{"compound": "a-Si3N4 with an areal density of 4.3 per nm² for NH2 and 4.3 per nm² for NH", "system": "reaction [C3H6Cl2Si]H* + RuO4 → [C3H6Cl2Si]ORuO2(OH)* at a full inhibitor layer of trichloro(propyl)silane (bound by Si(nPr)Cl3 + H* → SiC3H7Cl2* + HCl; 2.6 per nm²), 1.16 nm² cell", "method": "HSE06-D3(BJ)//r2SCAN+rVV10", "remark": "not checked against measurements; its edge-sharing tetrahedra may be unusually reactive; its electronic state is in doubt; one patch of a glass that a learned potential made; the slab has a lower form", "TS energy relative to separated reactants [eV]": 0.65, "activation energy E_a referenced to the adsorbed state [eV]": 1.05}
{"compound": "C", "space_group": "Fd-3m", "system": "Mo on C's site, net spin 0 μB at charge +2 and 1 μB at charge +1", "method": "DD-r2SCAN", "remark": "such values missed their lab check", "ΔE_rel at q = +2, initial geometry q = +1 [eV]": 1.07, "electron–phonon coupling strength (Huang–Rhys factor) in charge state +2, from the geometry of charge state +1": 25, "effective mode energy in charge state +2, one-dimensional +2/+1 configuration coordinate [meV]": 42, "ΔE_rel at q = +1, initial geometry q = +2 [eV]": 0.67, "electron–phonon coupling strength (Huang–Rhys factor) in charge state +1, from the geometry of charge state +2": 24, "effective mode energy in charge state +1, one-dimensional +2/+1 configuration coordinate [meV]": 27}